compound & space group & method & remark & result \\
\hline
orthorhombic V3BiO6 & Pna2_1 & r²SCAN+U+rVV10 & - & maximum on-site magnetic moment 1.54 Bohr magnetons; magnetic polarization J 0.00 T; FM stabilisation energy against the most favourable competing order -7 meV per magnetic atom \\
triclinic NiAl3O8H4 & P-1 & r²SCAN+U & the magnetic order is undecided & maximum on-site magnetic moment 0.99 Bohr magnetons; magnetic polarization J 0.10 T; FM stabilisation energy against the most favourable competing order 0.0 meV per magnetic atom \\
orthorhombic MnRhO5Se & Pmma & r²SCAN+U+rVV10 & - & maximum on-site magnetic moment 3.44 Bohr magnetons; magnetic polarization J 0.36 T; unsigned degree of spin polarisation at E_F 68 %; FM stabilisation energy against the most favourable competing order 15 meV per magnetic atom \\
CaFe2ScN3 & Cm & r2SCAN & - & maximum on-site magnetic moment 2.78 Bohr magnetons; magnetic polarization J 0.00 T; FM stabilisation energy against the most favourable competing order -253 meV per magnetic atom \\